Calculated properties

compound  system  functional  remark  ¹⁷O C_Q [MHz]  EFG asymmetry parameter η
glassy InGaZnO4  O atom (bonded to 1 In, 1 Ga and 1 Zn; 1.76 Å from the defect) at interstitial H (charge +1; as a hydroxyl; nearest metals Zn at 2.3 Å, Ga at 2.5 Å, Zn at 2.6 Å, Ga at 2.7 Å and Zn at 3.4 Å)  r2SCAN  such values missed their lab check; a learned potential made the glass  4.01  0.42